formula	space group	case	theory	remark	ε(0/-1) − E_VBM in the bulk [eV]
hexagonal silicon carbide	No. 186	substitutional W on the Si site at the Si-core 90° Shockley partial in the basal plane, 4H polytype, Burgers vector 1/3⟨1-100⟩, line along ⟨11-20⟩, glide plane (0001), core structure: glide set, with the single-period reconstruction, one defect per 12.3 Å of line	HSE06 on r2SCAN geometries	not checked against measurements	3.13